DFT results

With DFT (LDA), we obtain for a neutral vacant In site (Va_In) (site 2 of 4) in tetragonal SnIn9Mg2 (P4/mmm) (cell size N_atoms = 24) a density of states within about 0.4 eV of the Fermi energy of 0.453 states/eV per atom.
With r2SCAN+rVV10, we obtain for a neutral vacant Nb site (Va_Nb) (site 3 of 5) in tetragonal RhNb14Ta (P4/mmm) (cell size N_atoms = 32) a density of states within about 0.4 eV of the Fermi energy of 1.024 states/eV per atom.